Calculated properties

Calculations on diffusion of the pair of substitutional Cl and a vacancy on Si sites along the (131) twin boundary in C54 TiSi2 (a < b < c) with RPBE (remark: not checked against measurements) yield a migration barrier (along [10-1]) of 1.80 eV, a migration barrier (in the plane, perpendicular to [10-1]) of 2.21 eV, a migration barrier in the easiest direction minus the bulk's of 0.67 eV and a migration barrier in the easiest direction minus the bulk's, plus the segregation energy of -0.66 eV. With RPBE//r2SCAN+rVV10, we obtain for the etch step *Al + *OH + HI(g) → *Al-I + H2O(g) (HI turning OH into H2O) on slab of AlN(10-10) with one OH adsorbed at each top-layer Al site and one H at each top-layer N site (periodic slab with a lateral area of 0.93 nm²) (remark: not checked against measurements; a higher saddle may lie on the way; no saddle was found; the surface is metastable, as it has a lower form) an activation barrier (from the start of the path) of 0.32 eV. Calculations on an O atom (bonded to 1 In and 2 Ga; 2.43 Å from the defect) at an O vacancy with one H 2.3 Å away (charge -1; as H on metal; the missing O was bonded to 2 In and 2 Ga; the metals nearest to the vacant site are In at 1.8 Å, Ga at 2.2 Å, In at 2.4 Å, Ga at 2.4 Å and In at 2.8 Å) in amorphous In-Ga-Zn oxide (In:Ga:Zn = 3:2:1) with r²SCAN (remark: not checked against measurements; a learned potential made the glass; metals trap two of the electrons, and in HSE06 such forms are almost never as stable as charge +1; without the cell's charged background, about 0.2 eV higher per unit of positive charge; with the core hole its sign may differ) yield an initial-state O 1s binding-energy shift (relative to its element's mean in the defect-free film) of 0.01 eV and an initial-state O 1s binding-energy shift (relative to the same atom without the defect) of 0.14 eV. Calculations on the reaction Al(N(CH3)2)(dmap)* → Al(dmap)* + N(CH3)2* on Al/Cu-terminated η2-CuAl(001) (axes b < c < a) (dmap: 1-dimethylamino-2-propoxide) with RPBE//rev-vdW-DF2 yield an activation barrier from the adsorbed reactant of 0.98 eV. Calculations on a Cl atom (bonded to Hf, and to 2 La of the surface) of intact adsorbed HfCl4 on hydroxylated (0001) slab of hexagonal La2O3 (OH coverage: 10.0 nm⁻²) (areal coverage of 0.83 per square nanometer) with r2SCAN ΔSCF on r2SCAN+rVV10 geometries (remark: not checked against measurements; one of several forms of this termination; the surface is metastable, as it has a lower form; a bond of the surface opens) yield an initial-state part of the Cl 2p3/2 shift (relative to Cl bonded to Hf in gaseous HfCl4) of -2.71 eV. Calculations on the reaction Rh(acac)(cod)* → Rh(CH3C(O)CHC(CH2)O)(cod)* + H* on Rh(111) precovered with 23.5 B per nm² (1.57 nm² cell, acac: acetylacetonate, cod: 1,5-cyclooctadiene) with rev-vdW-DF2 (remark: the layer has a lower arrangement that the search missed; the surface itself rearranges; the search may have missed a lower arrangement of the layer) yield a C-H distance in the transition state (breaking bond) of 1.81 Å, a magnitude of the transition state's imaginary frequency (rigid slab) of 412 cm-1, a net Bader charge on the adsorbate in the transition state of -1.05 e and a zero-point correction to the forward barrier of -0.15 eV. Calculations on an In atom (with a share of the trapped electrons; neighbours O at 2.15, 2.17, 2.18, 2.22 and 2.29 Å; nearest metal In at 2.94 Å; 1.89 Å from the defect) at an O vacancy with one H 2.5 Å away (charge -1; as H on metal; the missing O was bonded to 2 In and 2 Zn; the metals nearest to the vacant site are In at 1.6 Å, In at 1.9 Å, In at 2.5 Å, Zn at 2.5 Å and Zn at 2.8 Å) in amorphous indium gallium zinc oxide with an atomic ratio of In:Ga:Zn = 5:1:6 with HSE06 on r2SCAN geometries (remark: such values missed their lab check, which had only other elements; a learned potential made the glass; it may ionize in a larger cell; metals trap two of the electrons, and in HSE06 such forms are almost never as stable as charge +1; includes a lasting rearrangement of the glass) yield a quadrupole coupling C_Q of ¹¹⁵In of 94 MHz and a field-gradient asymmetry η of 0.66. Calculations on a Ga atom (bonded to 5 O; 3.85 Å from the defect) at an O vacancy (charge 0; the missing O was bonded to 2 Ga and 1 Zn; nearest metals Zn at 1.5 Å, Ga at 1.9 Å, Ga at 2.4 Å, Zn at 3.2 Å and Zn at 3.4 Å) in amorphous GaZnO_x (Ga/Zn = 1/2) with LAK on r2SCAN geometries (remark: such values missed their lab check; a learned potential made the glass) yield a quadrupole coupling C_Q of ⁷¹Ga of -15.6 MHz. With r2SCAN+rVV10, we obtain for the reaction Si-O + H2 → Si-H + H-O of one molecule with one Si-O bond in SiOₓ glass (x = 1.5, simulated as Si44O66) (one bond picked for low TS energy, r = 1.66 Å, attacked Si coordination: 2 O + 2 Si, leaving O coordination: 2 Si, angle at leaving atom: 147°) (remark: the glass is a bond-switching model) a zero-point correction to the energy of the molecule beside the bond before it reacts (relative to the free gas and the empty glass) of 0.05 eV, a zero-point correction to the transition-state energy (relative to the free gas and the empty glass) of 0.09 eV and a zero-point correction to the reaction energy (from the free gas and the empty glass) of 0.22 eV. Calculations on the nitrogen–vacancy complex (NO–VO) in rhombohedral lanthanum aluminium oxide (space group #167) (lowest-energy configuration for each charge state) with r²SCAN (remark: rough, as the host's stress is far from linear; the supercell may bias an open shell's anisotropy; not checked against measurements) yield a slope of the formation energy with tensile biaxial strain in the (001) plane (charge 0) of -15 meV/%, a slope of the formation energy with tensile strain under uniaxial stress along [100] (charge 0, minimum over orientations) of -58 meV/% and a slope of the formation energy with tensile strain under uniaxial stress along [100] (charge 0, maximum over orientations) of 41 meV/%. With PBEsol on HSE06 geometries, we obtain for a palladium-for-gallium substitution (PdGa) in zinc-blende gallium monoarsenide (charge 0, spin 3/2, about Td symmetry, nucleus: Ga with 4 As at 2.45 to 2.46 Å, 3.99 Å from the atom with the most spin, mean of 12 alike) (remark: the ground state is unsure) a net spin on the atom (in its Voronoi cell) of 0.026 electrons. With rev-vdW-DF2, we obtain for SiH3SiH2 adsorbed on Si-terminated tetragonal MoSi2(112) precovered with 6.5 Br per nm² (1.24 nm² cell) (remark: the surface itself rearranges; the layer rearranges into a higher form than its reference, and a lower one may exist; the layer has a lower arrangement that the search missed) a shortest bond from adsorbate Si to surface Si of 2.37 Å, a longest Si-H bond length within the adsorbate of 1.50 Å and a Si-Si bond length within the adsorbate of 2.35 Å. With r2SCAN+rVV10//rev-vdW-DF2, we obtain for the SiIN(C(CH3)(NCH3))(CH3)* → Me-amd* + SiI* step on NiSi(010) (Ni/Si termination, axes b < a < c) (Me-amd: N,N'-dimethylacetamidinate) (remark: not checked against measurements) a reaction energy (each species adsorbed separately) of -0.61 eV. Calculations on a Ga atom (bonded to 3 O at 1.78 to 1.83 Å and 1 Cl at 2.26 Å; bonded to the added Cl; 6.3 Å into the amorphous InGaZnO4 from the interface) at an O vacancy with added Cl (charge +1; 6.4 Å into the amorphous InGaZnO4 from the interface) in a stack of a-SiO2 on a-InGaZnO4 (model 2) with r2SCAN ΔSCF on HSE06 geometries (remark: atoms' shifts narrowly missed their lab check; one small model of the interface; includes a wider rearrangement of the stack) yield a core-level Ga 2p binding-energy shift (relative to the same atom without the defect) of 0.28 eV. With r2SCAN with HSE06 band edges, we obtain for Pd on In's site in InAl3P4 (space group P-43m) (an ordered alloy) (remark: a charge may not be stable) a highest stable charge of 2 e. Calculations on reconstructed SiO2 (α-cristobalite) (101) with NH2, after adsorbing 0.6 HF per nm² (lateral cell area of 1.63 nm²) with rev-vdW-DF2//r2SCAN+rVV10 (remark: the surface is metastable, as it has a lower form) yield a shift of the vacuum level from the unmodified surface (against the potential deep in the slab) of 0.19 eV. Calculations on a Pca2_1 Hf0.5Zr0.5O2(111) ferroelectric capacitor with Ir(111) electrodes under short-circuit boundary conditions (6 cation planes thick, ordered alloy, fcc Ir strained to fit the film, abrupt single-domain model, polarization counted from cubic fluorite, with 1/2 H added for each outermost cation at its top interface, polarized toward the top interface, at the interface that the polarization points away from) with r2SCAN+rVV10 (remark: not checked against measurements) yield a distance from the film's outermost cations to the electrode's first plane of 2.94 Å, a buckling of the electrode's first plane of 0.15 Å, a Bader charge of the nearer half of the electrode of 0.65 e/nm², a mean Bader charge of the film's outermost O of -1.22 e and a greatest height of the film's O beyond its outermost cations of 1.00 Å. Calculations on Mg at the Σ3 (112)[1-10] coherent twin boundary in bcc W (occupying W lattice sites, 2.71 solutes per nm²) with LAK + Landauer transport (remark: the same calculation in r2SCAN missed its lab check on pure metals' clean boundaries; the functionals differ widely on the added resistance; may not be converged) yield a specific resistance added to the clean boundary's of 0.73 fΩ m², a specific resistance of 1.83 fΩ m², a mean electron reflection probability of 57.3 % and a Landauer conductance per area of 0.3125 ×10¹⁵ S/m². Calculations on ZnO in the sodium chloride structure with Li occupying 8.33% of the cation positions and 4.17% of the O positions left vacant to balance the charge (σ = 0, single SQS configuration, Zn44Li4O46) with r2SCAN+rVV10 yield a volume per cation site of 19.14 Å³. With r²SCAN, we obtain for an O atom (bonded to 3 In; 2.90 Å from the defect) at an O vacancy holding one H (charge +1; as H on metal; the missing O was bonded to 4 In; nearest metals In at 2.0 Å, In at 2.4 Å, In at 2.5 Å, In at 2.7 Å and Zn at 3.1 Å) in amorphous In-Zn oxide (In:Zn = 5:1) (remark: such values missed their lab check; a learned potential made the glass) a quadrupole coupling C_Q of ¹⁷O of 2.72 MHz and a field-gradient asymmetry η of 0.59. Calculations on the gas-phase oxidative addition Pt(CH3)2(cod) + HF → PtH(CH3)2(cod)F (cod: 1,5-cyclooctadiene) with transition-state theory with Eckart tunneling on r2SCAN-D4//ωB97X-D3(BJ) (remark: the same calculation in ωB97M-V missed its lab check on rates; a far lower saddle may exist; may be far slower at low pressure) yield a log10 of the rate constant in cm³ molecule⁻¹ s⁻¹ (100 °C, high-pressure limit) of -34.0, a log10 of the rate constant in cm³ molecule⁻¹ s⁻¹ (200 °C, high-pressure limit) of -29.5, a log10 of the rate constant in cm³ molecule⁻¹ s⁻¹ (300 °C, high-pressure limit) of -26.5 and a log10 of the rate constant in cm³ molecule⁻¹ s⁻¹ (400 °C, high-pressure limit) of -24.4. Calculations on gaseous BH(NMe2) (name: (dimethylamido)hydridoboron) with G0W0@ωB97X-D3(BJ)//ωB97X-D3(BJ) (remark: not checked against measurements) yield a binding energy of occupied level 7 (counted from the highest, with levels of like energy grouped) of 14.4 eV, a binding energy of occupied level 8 (counted from the highest, with levels of like energy grouped) of 14.7 eV, a binding energy of occupied level 9 (counted from the highest, with levels of like energy grouped) of 16.0 eV, a binding energy of occupied level 10 (counted from the highest, with levels of like energy grouped) of 16.2 eV, a binding energy of occupied level 11 (counted from the highest, with levels of like energy grouped) of 17.5 eV and a binding energy of occupied level 12 (counted from the highest, with levels of like energy grouped) of 21.6 eV. With LAK ΔSCF on r2SCAN geometries, we obtain for an O atom (of a hydroxyl; neighbours Zn at 2.07 Å (which has 5 O), Zn at 2.17 Å (4 O), In at 2.21 Å (5 O); H at 0.982 Å; 0.98 Å from the defect) at interstitial H (charge -1; as a hydroxyl; nearest metals In at 2.4 Å, In at 2.5 Å, Zn at 2.6 Å, Zn at 2.8 Å and In at 3.0 Å) in amorphous InZnO_x (In/Zn = 1/3) (remark: a learned potential made the glass; it may ionize in a larger cell; metals trap two of the electrons, and in HSE06 such forms are almost never as stable as charge +1; without the cell's charged background, about 0.2 eV higher per unit of positive charge) a core-level O 1s binding-energy shift (relative to its element's mean in the defect-free film) of 1.17 eV. With PBEsol on rescaled r2SCAN geometries, we obtain for an interstitial nitrogen atom (N_i) in Ni2Al3 (space group #164) (energetically most favorable site, N supplied by NH3 precursor, H2 given off) (remark: not checked against measurements; the lowest interstitial has a host atom off its site, which may take a high barrier to reach; in the undisturbed crystal it would dissolve less, bind to vacancies more strongly and perhaps move faster) a solution energy (without zero-point energy) of 1.79 eV and a solution energy (with zero-point energy from r2SCAN) of 1.37 eV.